Simulation summary

crystal	system	method	remark	E_coads (both molecules before reaction, negative when bound) [eV]	ΔEr for the most favorable site identified (isolated reactants → isolated products) [eV]
a-SiO2 with a surface Si-CH3 concentration of 4.1 × 10¹⁴ cm⁻²	etch step (*O)2Si(CH3)2 + HF(g) + HF(g) → (*O)SiF(CH3)2 + *OH + HF(g) (HF breaking the Si-O back bond, with a second HF as the proton's relay), cleavage of the 1.65 Å bond of the Si initially coordinated by O at 1.64 and 1.65 Å and C at 1.84 and 1.85 Å, cell area 1.45 nm²	HSE06-D3(BJ)//r²SCAN+rVV10	not checked against measurements; one patch of a glass that a learned potential made; one site of one small amorphous model	-0.84	-1.21